rev-vdW-DF2 predicts that AlCl3 adsorbed on Mo(111) (remark: this method missed its lab check on binding energies) has a harmonic free energy of adsorption at 10 Pa (200 °C) of -2.63 eV, a harmonic free energy of adsorption at 10 Pa (300 °C) of -2.37 eV and a harmonic free energy of adsorption at 10 Pa (400 °C) of -2.12 eV.
r2SCAN+rVV10//rev-vdW-DF2 predicts that Ru(0001) with adsorbed PH₃ (remark: the same calculation in rev-vdW-DF2 missed its lab check on binding energies; some starts fell apart, so it may be short-lived) has a harmonic free energy of adsorption at 10 Pa (200 °C) of -0.71 eV, a harmonic free energy of adsorption at 10 Pa (300 °C) of -0.49 eV and a harmonic free energy of adsorption at 10 Pa (400 °C) of -0.28 eV.
RPBE//rev-vdW-DF2 gives NH3 adsorbed on Si-terminated tetragonal MoSi2(112) (remark: the same calculation in rev-vdW-DF2 missed its lab check on binding energies) a harmonic free energy of adsorption at 10 Pa (200 °C) of 0.56 eV, a harmonic free energy of adsorption at 10 Pa (300 °C) of 0.78 eV and a harmonic free energy of adsorption at 10 Pa (400 °C) of 0.99 eV.